Ca4CuGa3 (Pmm2); r2SCAN; hyperbolic bandwidth: 0.00 eV; average interband dielectric loss factor ε″ over the 800–2500 nm band: 29
triclinic TlSi3BO8 (P-1); HSE06; computed direct gap E_g^dir: 5.74 eV; computed electronic band gap E_g with SOC included: 5.51 eV; computed smallest same-k valence-to-conduction gap with SOC: 5.51 eV
monoclinic Na2Sc(CO3)(PO4) (P21/m); r2SCAN; ΔE(VB1–VB2): 0.00 eV
orthorhombic Cs2NaTlAs2 (Ibam); r2SCAN+rVV10; electron density-of-states effective mass: 2.6 m₀; effective density of states in the conduction band at 300 K: 1.1e+20 cm⁻³; E_CB2 − E_CB1: 0.00 eV; valence-band hole effective mass: 0.77 m₀; m*_DOS,h: 0.96 m₀; N_v at 300 K: 2.3e+19 cm⁻³
monoclinic Np2BrCl8 (C2/m); r2SCAN+rVV10; heat of formation: -1.88 eV atom⁻¹
cubic KAg3Mg4F12 (Im-3); r2SCAN; electric field gradient V_zz at K: 0.00 ×10²¹ V/m²; electric field gradient V_zz at Ag: 6.75 ×10²¹ V/m²; silver electric field gradient (EFG) asymmetry parameter: 0.24; electric field gradient V_zz at Mg: 0.037 ×10²¹ V/m²; magnesium electric field gradient (EFG) asymmetry parameter: 0.00; Mg NQCC (absolute value): 0.178 MHz
monoclinic CrVSe3 (P21/m); HSE06; computed VBM–CBM gap: 0.94 eV
orthorhombic NbMnSi (Pnma); r2SCAN; spontaneous magnetization: 0.58 T; spin polarisation at the Fermi level: -27 %
orthorhombic CaYAuSi3 (Fmmm); r2SCAN; electric field gradient V_zz at Ca: -0.83 ×10²¹ V/m²; calcium electric field gradient (EFG) asymmetry parameter: 0.48; Ca NQCC (absolute value): 0.821 MHz; highest-frequency Ca NQR line: 0.172 MHz; electric field gradient V_zz at Y: -1.70 ×10²¹ V/m²; yttrium electric field gradient (EFG) asymmetry parameter: 0.81
Hg2InF8 (C2/m); r2SCAN with spin–orbit coupling; Hg orbital moment for magnetization along [−0.45 0 1]: 0.027 μ_B; Hg orbital moment for magnetization along [0.59 0 1]: 0.074 μ_B
monoclinic Sb2O3(TeO3)2 (P21/c); r2SCAN; cell volume per atom: 14.0 Å³/atom
trigonal TaNb2Te4Se2 (P3m1); r2SCAN+rVV10; maximum local spin magnetic moment μ_spin within a sphere: 0.57 μ_B
tetragonal In4Ga5 (I4/mmm); r2SCAN; CIE 1976 lightness: 96; a*: 0.00; colour coordinate b*: -1; C* (CIELAB color): 1
trigonal CoGeRuO6 (P-31c); r2SCAN+U; density of states at the Fermi level: 0.35 per eV per atom
tetragonal NdPt2Ge2 (P4/nmm); r2SCAN; CIE 1976 lightness: 73; a*: 10; colour coordinate b*: 8; C* (CIELAB color): 12
BaAu2Zn6 (P4/mmm); r2SCAN; ratio of absorption cross-section to particle volume for a small sphere suspended in water at wavelengths of 400 to 700 nm: 10 μm²/μm³; ratio of absorption cross-section to particle volume for a small sphere suspended in water at wavelengths of 700 to 1350 nm: 3.2 μm²/μm³